Simulation summary

crystal, symmetry, system, method, remark, result
strontium hexafluorozirconate, "Fm-3m, #225", -, PBEsol, doubtful, directional harmonic mean hole mass ⟨1/mh*⟩⁻¹ 5.897 m₀
Sn2Ag2Ba, "I4/mmm, #139", -, PBEsol+D3(BJ), -, calculated band gap 0.00 eV
Ca3Mg2Cu2P4, P-3m1, -, PBEsol, -, calculated minimum direct band gap 1.240 eV
Cd3PbSe2Te2, "Cm, #8", -, r²SCAN, -, electron band mass 0.25 m₀
AlZnMo4C2, "P-6m2, #187", -, optB88-vdW, doubtful: it includes the strain energy of another functional's geometry, heat of formation -0.10 eV/atom
InFeAg2O4, "C2/m, #12", -, rev-vdW-DF2+U, -, largest single-site spin moment (m_max) 4.313 μ_B
gallium vanadate, "Fd-3m, #227", -, r²SCAN, -, density ρ 4.455 g/cc; nearest-neighbor distance averaged over all atoms 1.731 Å; lattice constant a 8.196 Å; mean bond length between the Ga site and its 8 nearest neighbours 2.625 Å
α-silver aluminum oxide, -, P = 1.5 GPa, HSE12, -, calculated minimum direct band gap 4.571 eV
Te4Bi3AsSe2, Cm, -, HSE06+D3(BJ), -, calculated band gap 0.32 eV
Y4Ca2SO7, "R3m, #160", constrained to the Ca2In4SO7 lattice, PBEsol, without LO-TO splitting, highest optical phonon frequency at Γ 583 cm⁻¹
AcRbTe2, "P63/mmc, #194", -, PBEsol, -, lowest zone-centre optic mode frequency (negative when imaginary) 23.01 cm⁻¹; mean electronic dielectric constant ε∞ 5.859; directionally averaged long-wavelength refractive index 2.421; refractive index difference ne − no -0.297
Mo4W3Ta, "Pmmm, #47", -, r²SCAN, -, maximum first-shell W–neighbour separation r_max 2.757 Å
SnGeSeTe, "R3m, #160", "biaxially strained by +3% in the (0001) plane, cell otherwise fixed", HISS, -, calculated band gap 1.00 eV
LaPt3Zn2, P6/mmm, -, PBEsol, -, heat of formation -0.82 eV/atom
face-centered cubic palladium, -, -, SCAN, -, average DOS within approximately ±0.2 eV of the Fermi level 2.126 states/eV per atom; average Fermi velocity 2.996 10⁵ m/s
ZnNi5Se, "P4/mmm, #123", -, r²SCAN, -, average volume per atom 12.0 Å³ per atom
ZnNi6W, "P4/mmm, #123", under biaxial strain of +1% in the (001) plane, PBEsol, -, average volume per atom 11.3 Å³ per atom
Bi2Ba5OSe, "P4/mmm, #123", -, PBEsol, -, C13 19.56 GPa; C33 66.79 GPa; C44 16.39 GPa; Voigt-Reuss-Hill Poisson ratio ν_VRH 0.260; longitudinal acoustic velocity (polycrystalline average) 3.232 km s⁻¹; transverse elastic wave velocity in the polycrystal 1.841 km s⁻¹
tungsten dinitride, "Fd-3m, #227", under biaxial strain of +3.6% in the (001) plane, GLLB-SC, -, calculated band gap 1.39 eV
Ga5FeLa, "P4/mmm, #123", -, PBEsol, not the ground state; doubtful, bulk modulus B0 89 GPa
AuPd3, "I4/mmm, #139", under biaxial strain of -2.25% in the (100) plane, PBEsol, -, lowest zone-centre optic mode frequency (negative when imaginary) 136.2 cm⁻¹
GaNaSe2, "P-3m1, #164", -, BEEF-vdW, -, electron band mass 0.09 m₀
rubidium hexafluoroiridate(V), "R-3m, #166", -, SevenNet-0 (machine-learned potential), -, heat of formation -1.92 eV/atom
Mg2SeTe, "P3m1, #156", -, PBEsol, -, average volume per atom 29.6 Å³ per atom